formula & case & theory & remark & energy of the transition state less that on the clean surface, both relative to the gas [eV] \\
\hline
bond scission in WOF4* giving WF4* + O* on Si-terminated tetragonal WSi2(112) after adsorption of an additional 14.5 Si atoms nm⁻² & 1.24 nm² surface supercell & optB88-vdW//rev-vdW-DF2 & the same calculation in rev-vdW-DF2 missed its lab check on clean surfaces' barriers; the search may have missed a lower arrangement of the layer; only an estimate, as no saddle converged; the clean surface's value is doubtful & -1.05 \\
reaction Al(C2H5)3* → Al(C2H5)2* + C2H5* on Al/Ni-terminated NiAl(110) precovered with 3.0 (EtCp) per nm² & 1.64 nm² surface supercell & optB88-vdW//rev-vdW-DF2 & the same calculation in rev-vdW-DF2 missed its lab check on clean surfaces' barriers; it binds differently on the clean surface; the clean surface's cell may differ in width & 1.03 \\
the reaction SiCl4* → SiCl3* + Cl* on Co/Si-terminated CoSi(100) precovered with 1.9 (EtCp) per nm² & 1.56 nm² cell & RPBE//rev-vdW-DF2 & DFT didn't follow the whole path; the clean surface's cell may differ in width & 0.22 \\
dissociation of adsorbed N2O into adsorbed N2 and O on the Rh(111) surface precovered with 1.9 MeCp ligands per nm² & 1.57 nm² surface supercell & RPBE//rev-vdW-DF2 & the clean surface's cell may differ in width; the top lies below the separated reactants or products & -0.28 \\
decomposition of surface-bound N2H4 to surface-bound NH2NH and H on Mo(110) with 1.7 coadsorbed C6H6 per nm² & 1.75 nm² surface supercell & rev-vdW-DF2 & this method missed its lab check on clean surfaces' barriers; the clean surface's cell may differ in width & 0.26 \\
H2(ad) → 2 H(ad) on the MeCp-precovered Ru(0001) surface, 2.5 MeCp per nm² & 1.59 nm² surface supercell & RPBE//rev-vdW-DF2 & the clean surface's cell may differ in width & 0.24 \\
AlCl3* dissociation to AlCl2* and Cl* on the Al/Rh-terminated RhAl(110) surface at a preadsorbed CH2CHCH2 coverage of 3.0 nm⁻² & 1.01 nm² surface supercell & r2SCAN+rVV10//rev-vdW-DF2 & the same calculation in rev-vdW-DF2 missed its lab check on clean surfaces' barriers; the clean surface's value is doubtful & 0.36 \\
reaction MoH2Cp2* → MoH2(cyclo[CCHCHCHCH])(Cp)* + H* on Si-terminated tetragonal MoSi2(112) precovered with 3.0 (Cp) per nm² & 1.65 nm² surface supercell & r2SCAN+rVV10//rev-vdW-DF2 & the same calculation in rev-vdW-DF2 missed its lab check on clean surfaces' barriers; the search may have missed a lower arrangement of the layer; it binds differently on the clean surface & 0.32 \\
the reaction TiBr4* → TiBr3* + Br* on Si-terminated C54-TiSi2(111) precovered with 8.8 CH3 per nm² & 1.36 nm² cell & optB88-vdW//rev-vdW-DF2 & the same calculation in rev-vdW-DF2 missed its lab check on clean surfaces' barriers; the surface itself rearranges; the layer rearranges into a higher form than its reference, and a lower one may exist; may include a further rebuilding of the surface; it binds differently on the clean surface & 1.63 \\
reaction Al(C2H5)3* → Al(C2H5)2* + C2H5* on Al-terminated γ-TiAl(110) precovered with 2.9 CH3CH(CH3)O per nm² & 1.37 nm² surface supercell & rev-vdW-DF2 & this method missed its lab check on clean surfaces' barriers; the saddle has no imaginary mode on a rigid slab; it binds differently on the clean surface & 0.25 \\
the reaction SiHCl3* → SiCl3* + H* on Si-terminated Mo3Si(110) precovered with 5.9 I per nm² & 1.35 nm² cell & rev-vdW-DF2 & this method missed its lab check on clean surfaces' barriers; the barrier may be too high, as the path starts above the reactants' lowest state; the layer rearranges into a higher form than its reference, and a lower one may exist; it binds differently on the clean surface; the clean surface's value is doubtful & 1.81 \\
the reaction CH3CH(CH3)OH* → CH3CH(CH2)OH* + H* on Ir(111) precovered with 1.9 (MeCp) per nm² & 1.61 nm² cell & r2SCAN+rVV10//rev-vdW-DF2 & the same calculation in rev-vdW-DF2 missed its lab check on clean surfaces' barriers; it binds differently on the clean surface; the clean surface's cell may differ in width & 0.38 \\
reaction Cu(hfac)(vtms)* → Cu(CF3C(O)CC(CF3)O)(vtms)* + H* on Al-terminated θ-CuAl2(001) precovered with 1.6 CH3CH(CH2)CH3 per nm² & 1.83 nm² cell, hfac: hexafluoroacetylacetonate, vtms: vinyltrimethylsilane, SiC5H12 & optB88-vdW//rev-vdW-DF2 & the same calculation in rev-vdW-DF2 missed its lab check on clean surfaces' barriers; the layer has a lower arrangement that the search missed; the clean surface was searched harder than the layer; the clean surface's value is doubtful; it binds differently on the clean surface & 0.37 \\
AlH(CH3)2_ads → AlH(CH3)_ads + CH3_ads on the Al/Sc-terminated (111) face of Al3Sc (areal density of preadsorbed Sc = 10.3 nm⁻²) & 1.16 nm² surface supercell & optB88-vdW//rev-vdW-DF2 & the same calculation in rev-vdW-DF2 missed its lab check on clean surfaces' barriers; the program warned about an electronic state; the clean surface's value is doubtful; further bonds break past the saddle & -1.32 \\
HBr* → Br* + H* bond scission on Si-terminated NbSi2 (10-12) pre-covered with 6.5 Br nm⁻² & 1.53 nm² surface supercell & r2SCAN+rVV10//rev-vdW-DF2 & the same calculation in rev-vdW-DF2 missed its lab check on clean surfaces' barriers; the surface itself rearranges; the clean surface's value is doubtful & 0.60 \\
reaction Al(CH3)2Cl* → Al(CH3)Cl* + CH3* on Al-terminated RuAl(100) precovered with 1.9 chd per nm² & 1.61 nm² cell, chd: 1,3-cyclohexadiene & RPBE//rev-vdW-DF2 & the clean surface's cell may differ in width & 0.53 \\
H2* → 2 H* on silicon-terminated TaSi2(10-12) precovered with 11.8 silicon atoms per square nanometre & 1.53 nm² surface supercell & rev-vdW-DF2 & this method missed its lab check on clean surfaces' barriers; the clean surface's value is doubtful; it binds differently on the clean surface & 0.03 \\
the reaction Si2Cl6* → SiCl2SiCl3* + Cl* on Si-terminated PtSi(011) (axes b < a < c) precovered with 3.8 PF3 per nm² & 1.58 nm² cell & RPBE//rev-vdW-DF2 & the layer has a lower arrangement that the search missed; the surface itself rearranges; DFT didn't follow the whole path; it binds differently on the clean surface & 1.91 \\
reaction Si3H8* → SiH3SiH2SiH2* + H* on Si-terminated MnP-type RhSi(011) (axes b < a < c) precovered with 12.6 Si per nm² & 1.58 nm² surface supercell & RPBE//rev-vdW-DF2 & the search may have missed a lower arrangement of the layer; the clean surface was searched harder than the layer; it binds differently on the clean surface & 0.53 \\
the reaction Co(acac)3* → Co(acac)2* + acac* on Si-terminated CoSi2(111) precovered with 6.1 H per nm² & 1.49 nm² cell, acac: acetylacetonate & r2SCAN+rVV10//rev-vdW-DF2 & the same calculation in rev-vdW-DF2 missed its lab check on clean surfaces' barriers; DFT didn't follow the whole path; the clean surface's value is doubtful & 0.45 \\
reaction AlH3(N(CH3)3)* → AlH2(N(CH3)3)* + H* on Al-terminated Al3Ta(110) precovered with 7.2 Cl per nm² & 1.4 nm² surface supercell & optB88-vdW//rev-vdW-DF2 & the same calculation in rev-vdW-DF2 missed its lab check on clean surfaces' barriers; the layer has a lower arrangement that the search missed; the surface itself rearranges; may include a further rebuilding of the surface; the clean surface's value is doubtful & -0.13 \\
Ni(CH2CHCH2)2* → Ni(CH2CHCH2)(CH2CHCH)* + H* on the Ni-terminated (100) surface of δ-Ni2Si (b < a < c setting) with 2.9 CH2CHCH2/nm² preadsorbed & 1.05 nm² surface supercell & optB88-vdW//rev-vdW-DF2 & the same calculation in rev-vdW-DF2 missed its lab check on clean surfaces' barriers; the layer rearranges into a higher form than its reference, and a lower one may exist; it binds differently on the clean surface & 2.17 \\